Computed values

Si(100)-(2×1), with one H on each dimer atom, reaction MoO2Br2 → MoO2Br* + Br* (opening one of the surface's Si-Si bonds), 1.18 nm² cell; rev-vdW-DF2//r2SCAN+rVV10 (remark: r2SCAN+rVV10 missed its lab check on barriers; a lower path may exist); activation barrier (from the adsorbed state) 1.66 eV; transition-state energy (relative to the separated reactants) 1.25 eV